{"formula": "ZB indium phosphide", "case": "substitutional N on the P site next to a P vacancy, charge 0, spin 1/2, about C1 symmetry, nucleus: In with 4 P at 2.56 to 2.57 Å, 4.27 Å from the atom with the most spin", "xc": "HSE06", "remark": "this charge is never the stable one; the isotropic part lacks core polarization", "principal ¹¹⁵In hyperfine coupling constant of smallest magnitude [MHz]": 95.7, "¹¹⁵In A-tensor principal component (middle in magnitude) [MHz]": 97.6, "A(¹¹⁵In) principal value (largest in magnitude) [MHz]": 112}
{"formula": "clean anatase TiO2(101)", "case": "C atom (bonded to 2 H, C and Al, and to Ti of the surface) of intact adsorbed AlEt3, coverage 0.86 per nm²", "xc": "PBEsol ΔSCF on r2SCAN+rVV10 geometries", "remark": "its lab check passed, but had no case like this; at best metastable, as a reacted form is lower", "binding energy E_b of the carbon 1s level with respect to the vacuum level of the surface without adsorbates (calibrated to one measured line) [eV]": 288.85}
{"formula": "Ir(111) surface with a 1/4 ML (2×2) oxygen overlayer in fcc hollow sites", "case": "F atom (bonded to Ti, and to Ir of the surface; F-Ti 2.08 Å, F-surface Ir 2.06 Å) of intact adsorbed TiF4, coverage 0.98 per nm²", "xc": "r2SCAN on r2SCAN+rVV10 geometries", "remark": "partly dissociated, with a bond stretched by over 18%; a bond of the surface opens", "ground-state Bader charge of F [e]": -0.66, "atoms-in-molecules (AIM) charge on F with the core vacancy present and its charge counted [e]": -0.02, "core-hole-induced increase in the adsorbate's Bader electron count (overestimates CT)": 0.43}
{"formula": "amorphous form of In2O3", "case": "In atom (bonded to 6 O; 3.70 Å from the defect) at interstitial H (charge +1; as a hydroxyl; nearest metals In at 2.6 Å, In at 2.7 Å, In at 2.7 Å, In at 2.9 Å and In at 2.9 Å)", "xc": "r2SCAN", "remark": "such values missed their lab check, which had only other elements; a learned potential made the glass; the sign means little, as η is near 1", "QCC C_Q for In-115 [MHz]": 121, "EFG tensor asymmetry": 0.96}
{"formula": "ZrO2 with the monoclinic P21/c structure and dual cation substitution by Sr (6.25%) and W (6.25%)", "case": "stress-free, one quasi-random Zr28Sr2W2O64 cell", "xc": "HSE06", "remark": "not checked against measurements", "theoretical band gap (counting any defect levels) [eV]": 4.05}
{"formula": "amorphous In-Ga-Zn oxide (In:Ga:Zn = 3:2:1)", "case": "O atom (bonded to 2 In and 2 Zn; 3.93 Å from the defect) at an O vacancy holding two H (charge 0; as two H on metals; the missing O was bonded to 2 In, 1 Ga and 1 Zn; nearest metals Zn at 1.7 Å, Ga at 2.0 Å, In at 2.8 Å, In at 2.8 Å and In at 3.2 Å)", "xc": "LAK on r2SCAN geometries", "remark": "such values missed their lab check; a learned potential made the glass; includes a lasting rearrangement of the glass", "¹⁷O C_Q [MHz]": -2.81}
{"formula": "α-AlF3(11-20)", "case": "reaction Al(NMe2)2* + F* + Ga(NMe2)3(g) → Al(NMe2)3* + GaF(NMe2)2(g) at a top Al atom (originally bonded to 5 F), 1.39 nm² cell", "xc": "rev-vdW-DF2//r2SCAN+rVV10", "remark": "not checked against measurements; a state may be metastable", "energy change on ligand uptake [eV]": 1.44}
{"formula": "gaseous ReCl", "case": "name: rhenium monochloride", "xc": "binary-encounter-Bethe (BEB) theory on G0W0 levels//ωB97X-D3(BJ)", "remark": "not checked against measurements; a ground state's spin is unsure", "total electron-impact ionization cross section at 50 eV [Å²]": 10.4, "total electron-impact ionization cross section at 70 eV [Å²]": 10.5, "total electron-impact ionization cross section at 100 eV [Å²]": 9.85, "total electron-impact ionization cross section at 200 eV [Å²]": 7.53, "total electron-impact ionization cross section at 500 eV [Å²]": 4.31, "total electron-impact ionization cross section at 1000 eV [Å²]": 2.59}